First-principles data

KAg3GaTa3O12 (space group P21/m) was studied in PBEsol, where its incompressibility equals 189 GPa.